r²SCAN predicts that Mn4Pt3CuSb4 [No. 215] has a formation energy of -0.49 eV per atom.
RPBE against the same mixture gives Al17Mo4S32 [R3m] (compare: mixture) a RPBE energy relative to the mixture of competing phases of 32 meV/atom.
r²SCAN linear response, Monte Carlo gives KFePdF6 [No. 216] a Curie temperature from linear response of 566 K.
r²SCAN gives LaPtSn [No. 187] a magnetic moment of 0.00 μ_B/atom.
r²SCAN predicts that ScOCl [No. 59] has a magnetic moment of 0.00 μ_B/atom.
r²SCAN gives RaCaGe [No. 62] a formation energy of -0.62 eV per atom.
PBE gives CrOsCu [No. 164] a volumetric mass density of 13.07 g/cm^3, a decomposition energy ΔE_d (compound minus competing phases) of 133 meV/atom, a cohesive energy per atom of 5.22 eV per atom and a N(E_F) of 0.86 per eV per atom.
r²SCAN+rVV10 predicts that Y2SnSe5 [No. 12] has a magnetic moment of 0.00 μ_B/atom.
r²SCAN+rVV10 predicts that Sr2AgAuP2 [Pmma] has a computed VBM–CBM gap of 0.00 eV.
r²SCAN gives Hf6NiGe2 [No. 87] a magnetic moment of 0.00 μ_B/atom.
r²SCAN predicts that RbNa3SnO3 [No. 4] has a formation energy of -1.47 eV per atom.
r²SCAN predicts that Ta2Ni2Ga [No. 127] has a magnetic moment of 0.00 μ_B/atom.